Calculated properties

r²SCAN+rVV10 predicts that Li₂USn₃Se₆ in C2/m, no. 12 has a shortest Li–Se bond length of 2.81 Å, a shortest U–Se bond length of 2.82 Å and a shortest Sn–Se bond length of 2.90 Å.

r²SCAN predicts that Mg₂(AsO₄)F in Cc, no. 9 has a shortest As–O bond length of 1.67 Å, a shortest Mg–F bond length of 1.95 Å and a shortest Mg–O bond length of 2.01 Å.

r²SCAN gives Ca₂EuCu₂O₄Cl₂ in I4/mmm, no. 139 a shortest Cu–O bond length of 1.95 Å, a shortest Ca–O bond length of 2.50 Å, a shortest Eu–O bond length of 2.53 Å and a shortest Cu–Cl bond length of 2.77 Å.

r²SCAN gives Cu₂Ga₂TeSe₃ in C2, no. 5 a shortest Cu–Se bond length of 2.41 Å, a shortest Ga–Se bond length of 2.44 Å and a shortest Cu–Te bond length of 2.55 Å.

r²SCAN predicts that Ta₃Nb₂Ru in Imma, no. 74 has a shortest Ta–Ru bond length of 2.74 Å and a shortest Ta–Nb bond length of 2.80 Å.

r²SCAN gives AuGaSn₃ in C2/c, no. 15 a shortest Au–Sn bond length of 2.77 Å and a shortest Au–Ga bond length of 2.78 Å.

r²SCAN gives Ca₂Y₂In₃ in R3̄m, no. 166 a shortest Y–In bond length of 3.19 Å and a shortest Ca–In bond length of 3.28 Å.

r²SCAN predicts that Sc2Ni2Ga in Immm has a minimum Ni–Ni interatomic distance of 2.36 Å, a shortest Ni–Ga bond length of 2.46 Å and a shortest Sc–Ni bond length of 2.63 Å.